Simulation summary

According to DFT (r2SCAN), Ag3SnP7 (P21/m) (+2% biaxial strain in the (001) plane) has a hole mass (harmonic mean over directions) of 0.619 m_e, an energy relative to the unstrained cell of 7.477 meV/atom and a mean in-plane stress, positive in tension of 2.926 GPa.
According to DFT (r2SCAN), AgTlTeO₃ (Iba2) (sheared by +2.25% between the [100] and [010] axes) has a hole mass (harmonic mean over directions) of 4.189 m_e.
According to DFT (PBE), InGa₄N₅ (R3m) (sheared by +1.5% between the [11-20] and [1-100] axes) has a hole mass (harmonic mean over directions) of 0.346 m_e, an energy relative to the unstrained cell of 0.871 meV/atom and a shear stress of 1.481 GPa.
At the DFT (PBE) level, a 2D sheet of PbO (uniaxial strain ε_yy = +1.2%, y in-plane and ⊥ shortest lattice vector) shows a hole mass (harmonic mean over directions) of 2.123 m_e, an energy relative to the unstrained cell of 0.061 meV/atom and a uniaxial stress, positive in tension of 0.168 N/m.
According to PBE+D3(BJ), W₄S₇Te (Cm) (under uniaxial strain of -1.6% in the [100] direction) has a hole mass (harmonic mean over directions) of 0.790 m_e, an energy relative to the unstrained cell of 3.370 meV/atom and a uniaxial stress, positive in tension of -3.605 GPa.
According to DFT (PBE), TiVO4 (P21/m) (-1.5% biaxial strain in the (100) plane) (remark: doubtful: the gap is so narrow that the bands may be inverted) has a hole mass (harmonic mean over directions) of 6.748 m_e.
According to DFT (LDA), CdZn₃Se₄ (Cm) (at 12 gigapascals) has a hole mass (harmonic mean over directions) of 0.272 m_e.
At the revTPSS level, Li2In2SiGe3O12 (P1) shows a hole mass (harmonic mean over directions) of 2.721 m_e.